{"compound": "Y8Si3AsTe4", "space_group": "R-3m", "method": "r²SCAN+rVV10", "Y–Si nearest-neighbor distance [Å]": 2.87, "Y–As nearest-neighbor distance [Å]": 2.90, "Y–Te nearest-neighbor distance [Å]": 3.12}
{"compound": "Mn3V(PO4)4", "space_group": "Pm", "method": "HSE06", "largest absolute integrated magnetization in any Mn atomic sphere [μB]": 3.32, "largest absolute integrated magnetization in any V atomic sphere [μB]": 1.51}
{"compound": "Sr2Pt6SbAs", "space_group": "Pmmn", "method": "r2SCAN", "ΔEf [eV atom⁻¹]": -0.77}
{"compound": "NaTlPuF6", "space_group": "P-31c", "method": "r²SCAN+U", "Pu–F nearest-neighbor distance [Å]": 2.17, "Na–F nearest-neighbor distance [Å]": 2.31, "Tl–F nearest-neighbor distance [Å]": 2.80}
{"compound": "NiIn2Te4", "space_group": "P1", "method": "r²SCAN+rVV10", "ΔEf [eV atom⁻¹]": -0.29}
{"compound": "Pt3GeBi5", "space_group": "P31m", "method": "r²SCAN+rVV10", "ΔEf [eV atom⁻¹]": -0.22}
{"compound": "Ba2NiSbN", "space_group": "P4/mmm", "method": "r²SCAN+rVV10", "lightness (L*)": 68, "a* (CIELAB colour)": 7, "CIE b*": 5, "CIELAB chroma": 8}
{"compound": "Ba2Au4Ga3Ge", "space_group": "P-4m2", "method": "r2SCAN", "DOS at the Fermi level (SOC included) [per eV per atom]": 0.56}
{"compound": "NaY(BH4)4", "space_group": "C2221", "method": "r2SCAN", "electron effective mass m* [mₑ]": 1.70}
{"compound": "SmMo2SbO9", "space_group": "C2/c", "method": "r2SCAN", "incompressibility [GPa]": 50}
{"compound": "holmium oxyfluoride", "space_group": "R-3m", "method": "r²SCAN shifted to the HSE06 gap", "remark": "4f levels left out", "direct absorption edge (α = 1 μm⁻¹) [eV]": 6.78, "calculated blueshift of the absorption onset from the bandgap [eV]": 0.02, "direct absorption edge (α = 10 μm⁻¹) [eV]": 7.81, "optical absorption coefficient for vertical transitions at a wavelength of 589 nm [per μm]": 0.00, "ideal solar conversion efficiency of a 0.5 micron thick PV cell without phonon-assisted absorption [%]": 0.0}
{"compound": "TiTa5Nb4", "space_group": "P4/mmm", "method": "r2SCAN", "DOS at EF [per eV per atom]": 1.27}